a Wulff-shaped particle of cubic (Fm-3m) ZrO2 (bare, from bulk and surface energies alone) was studied in r2SCAN on r2SCAN+rVV10 geometries (remark: the same calculation in r2SCAN+rVV10 missed its lab check; rests on films that keep their phase only while their symmetry is held; rough under about 2 nm), where its equivalent sphere diameter below which it is more stable than the monoclinic (P21/c) phase (at that phase's density) equals 1.9 nm.
Within one-shot HSE06 on r2SCAN+rVV10 orbitals and geometries, a Wulff-shaped particle of cubic P-43m HfO2 (bare, from bulk and surface energies alone) (remark: the same calculation in r2SCAN+rVV10 missed its lab check; rests on films that keep their phase only while their symmetry is held; rough under about 2 nm) is found to have an equivalent sphere diameter below which it is more stable than the monoclinic (P21/c) phase (at that phase's density) of 0.94 nm.